{"formula": "VSSe", "sg": "P-6m2, No. 187", "case": "(0001) biaxial strain, ε = +2%", "xc": "DFT (PBE)", "D(E) averaged from about 0.2 eV below to about 0.2 eV above EF [states/eV per atom]": 0.477, "spin polarization near the Fermi level [%]": -38.24, "largest atomic spin magnetic moment [Bohr magnetons]": 0.729}
{"formula": "TiSnSe4", "case": "two-dimensional (2D) nanosheet", "xc": "DFT (LDA)", "D(E) averaged from about 0.2 eV below to about 0.2 eV above EF [states/eV per atom]": 0.209}
{"formula": "Nb3Co3GeSi2", "sg": "P-6", "xc": "AM05", "D(E) averaged from about 0.2 eV below to about 0.2 eV above EF [states/eV per atom]": 0.907}
{"formula": "Cd2BiCl", "sg": "R3m, No. 160", "xc": "DFT (PBE)", "D(E) averaged from about 0.2 eV below to about 0.2 eV above EF [states/eV per atom]": 0.216}
{"formula": "TiNbRu4IrAl3", "sg": "Amm2, No. 38", "xc": "DFT (r2SCAN)", "D(E) averaged from about 0.2 eV below to about 0.2 eV above EF [states/eV per atom]": 0.338}
{"formula": "NiSe", "case": "sheet, +2% biaxial strain in its plane", "xc": "DFT (PBE)", "D(E) averaged from about 0.2 eV below to about 0.2 eV above EF [states/eV per atom]": 1.238, "total energy per atom referenced to zero strain [meV atom⁻¹]": 2.859, "mean in-plane 2D stress (positive = tensile) [N/m]": 0.752}
{"formula": "CuSn2ZnO4", "sg": "P4mm", "case": "at 2 GPa", "xc": "MS2", "D(E) averaged from about 0.2 eV below to about 0.2 eV above EF [states/eV per atom]": 0.203}
{"formula": "InGa2Bi3", "sg": "P3m1, No. 156", "xc": "DFT (LDA)", "D(E) averaged from about 0.2 eV below to about 0.2 eV above EF [states/eV per atom]": 0.142}
{"formula": "ordered TaS0.5Se1.5", "sg": "P3m1, No. 156", "xc": "vdW-DF-C09", "D(E) averaged from about 0.2 eV below to about 0.2 eV above EF [states/eV per atom]": 0.788}
{"formula": "La2PtO4", "sg": "I4/mmm, No. 139", "case": "at the lattice parameters of La2NiO4", "xc": "DFT (PBEsol)", "D(E) averaged from about 0.2 eV below to about 0.2 eV above EF [states/eV per atom]": 0.151}
{"formula": "elemental ruthenium (Ru)", "sg": "Fm-3m, No. 225", "xc": "DFT (PBEsol)", "D(E) averaged from about 0.2 eV below to about 0.2 eV above EF [states/eV per atom]": 1.052, "mean Fermi speed [10⁵ m/s]": 6.929, "arithmetic mean of the Voigt and Reuss shear moduli [GPa]": 199.9, "isotropic Young's modulus in the Voigt–Reuss–Hill (VRH) scheme [GPa]": 502.2, "elastic stiffness c11 [GPa]": 517.6, "elastic stiffness c12 [GPa]": 256.4, "experiment": "Ru (P63/mmc): shear modulus = 172 GPa; Ru (cph, P63/mmc): Young's modulus = 417 GPa"}
{"formula": "ordered Sn0.5Ge0.5Te", "sg": "Pmn21, No. 31", "case": "(010) biaxial strain, ε = -2.25%", "xc": "rVV10", "remark": "doubtful", "D(E) averaged from about 0.2 eV below to about 0.2 eV above EF [states/eV per atom]": 0.064}
{"formula": "L10 TiRh", "case": "(110) biaxial strain, ε = -2%", "xc": "DFT (PBEsol)", "D(E) averaged from about 0.2 eV below to about 0.2 eV above EF [states/eV per atom]": 1.255, "mean Fermi speed [10⁵ m/s]": 3.500}
{"formula": "TiMoS3Se", "sg": "P3m1, No. 156", "xc": "DFT (LDA)", "remark": "doubtful", "D(E) averaged from about 0.2 eV below to about 0.2 eV above EF [states/eV per atom]": 0.267}
{"formula": "Ru3Pt2", "sg": "P-3m1, No. 164", "case": "at the lattice parameters of Ru3Ni2", "xc": "DFT (LDA)", "D(E) averaged from about 0.2 eV below to about 0.2 eV above EF [states/eV per atom]": 1.116}
{"formula": "CuPt-ordered InAs0.5Sb0.5", "sg": "R3m, No. 160", "xc": "revTPSS", "remark": "doubtful", "D(E) averaged from about 0.2 eV below to about 0.2 eV above EF [states/eV per atom]": 0.019}
{"formula": "Sr2HfRuO6", "sg": "P4/mmm", "xc": "DFT (PBE)", "remark": "doubtful", "D(E) averaged from about 0.2 eV below to about 0.2 eV above EF [states/eV per atom]": 0.263, "spin polarization near the Fermi level [%]": -45.62, "largest atomic spin magnetic moment [Bohr magnetons]": 1.413}
{"formula": "NbWSe4", "case": "sheet, on the lattice of NbWS4", "xc": "WC", "D(E) averaged from about 0.2 eV below to about 0.2 eV above EF [states/eV per atom]": 0.658}
{"formula": "NiCrS2Br2", "case": "two-dimensional (2D) nanosheet", "xc": "DFT (r2SCAN)", "D(E) averaged from about 0.2 eV below to about 0.2 eV above EF [states/eV per atom]": 0.309, "largest atomic spin magnetic moment [Bohr magnetons]": 2.657}
{"formula": "Ti2SiGe", "sg": "Pmmm", "case": "+1% biaxial strain in the (001) plane, other dimensions held", "xc": "rev-vdW-DF2", "D(E) averaged from about 0.2 eV below to about 0.2 eV above EF [states/eV per atom]": 0.606, "total energy per atom referenced to zero strain [meV atom⁻¹]": 2.975, "mean in-plane stress (negative in compression) [GPa]": 3.189}
{"formula": "TaRhCo2", "sg": "P4/mmm, No. 123", "xc": "DFT (PBEsol)", "D(E) averaged from about 0.2 eV below to about 0.2 eV above EF [states/eV per atom]": 0.829, "mean Fermi speed [10⁵ m/s]": 3.145, "arithmetic mean of the Voigt and Reuss shear moduli [GPa]": 154.4, "isotropic Young's modulus in the Voigt–Reuss–Hill (VRH) scheme [GPa]": 391.0, "elastic stiffness c11 [GPa]": 430.1, "elastic stiffness c12 [GPa]": 220.3}
{"formula": "TiTaCr2N4", "sg": "P2/m", "case": "at 2.5 GPa", "xc": "MS2", "remark": "doubtful", "D(E) averaged from about 0.2 eV below to about 0.2 eV above EF [states/eV per atom]": 0.314, "spin polarization near the Fermi level [%]": -38.00, "largest atomic spin magnetic moment [Bohr magnetons]": 2.279}
{"formula": "HfNbO4", "sg": "P-4m2", "case": "-3.6% uniaxial strain along [110]", "xc": "DFT (LDA)", "D(E) averaged from about 0.2 eV below to about 0.2 eV above EF [states/eV per atom]": 0.634}
{"formula": "ThNi2H2", "sg": "P6/mmm", "xc": "DFT (PBEsol)", "D(E) averaged from about 0.2 eV below to about 0.2 eV above EF [states/eV per atom]": 0.540}
{"formula": "HgI", "sg": "P63mc", "xc": "rSCAN", "remark": "doubtful", "D(E) averaged from about 0.2 eV below to about 0.2 eV above EF [states/eV per atom]": 0.405, "mean Fermi speed [10⁵ m/s]": 3.428}
{"formula": "Ta3Mo3ZnGe", "sg": "R3, No. 146", "case": "+2.4% strain applied along the [0001] axis", "xc": "DFT (PBE)", "D(E) averaged from about 0.2 eV below to about 0.2 eV above EF [states/eV per atom]": 0.827, "total energy per atom referenced to zero strain [meV atom⁻¹]": 5.759, "uniaxial stress (tension positive) [GPa]": 4.694}
{"formula": "B20 NiSi", "sg": "P213", "case": "+1.5% uniaxial strain along [110]", "xc": "AM05", "D(E) averaged from about 0.2 eV below to about 0.2 eV above EF [states/eV per atom]": 0.323, "total energy per atom referenced to zero strain [meV atom⁻¹]": 1.234, "uniaxial stress (tension positive) [GPa]": 2.034}
{"formula": "B1 scandium(III) nitride", "case": "at the lattice parameters of HfN", "xc": "rev-vdW-DF2", "D(E) averaged from about 0.2 eV below to about 0.2 eV above EF [states/eV per atom]": 0.022, "arithmetic mean of the Voigt and Reuss shear moduli [GPa]": 157.6, "isotropic Young's modulus in the Voigt–Reuss–Hill (VRH) scheme [GPa]": 372.9, "elastic stiffness c11 [GPa]": 391.0, "elastic stiffness c12 [GPa]": 98.51, "elastic stiffness c44 [GPa]": 165.7}
{"formula": "indium(II) telluride (InTe)", "sg": "Fm-3m, No. 225", "xc": "AM05", "D(E) averaged from about 0.2 eV below to about 0.2 eV above EF [states/eV per atom]": 0.463}
{"formula": "ordered Ti0.5Zr0.5N", "sg": "P-6m2, No. 187", "case": "+3% (10-10) biaxial strain, out-of-plane dimension fixed", "xc": "revTPSS", "D(E) averaged from about 0.2 eV below to about 0.2 eV above EF [states/eV per atom]": 0.305, "mean Fermi speed [10⁵ m/s]": 5.034}
{"formula": "WMo2", "sg": "Fmmm, No. 69", "case": "[100], [001] shear strain component = +2.4%", "xc": "revPBE", "D(E) averaged from about 0.2 eV below to about 0.2 eV above EF [states/eV per atom]": 0.582, "mean Fermi speed [10⁵ m/s]": 6.996, "total energy per atom referenced to zero strain [meV atom⁻¹]": 3.441, "shear stress τ [GPa]": 2.825}
{"formula": "GaGe3", "sg": "Fm-3m", "xc": "WC", "remark": "doubtful", "D(E) averaged from about 0.2 eV below to about 0.2 eV above EF [states/eV per atom]": 0.582, "mean Fermi speed [10⁵ m/s]": 9.554}